| Crystal | System | Method | Remark | Quadrupole coupling C_Q of ¹⁷O [MHz] | Field-gradient asymmetry η |
|---|---|---|---|---|---|
| amorphous InGaZnO4 of low density (5.24 g/cm³) | O atom (bonded to 2 Ga and 1 Zn at 1.83 to 1.94 Å), defect-free, quenched sample 6 | DFT (r2SCAN) | such values missed their lab check; a learned potential made the glass | 5.35 | 0.54 |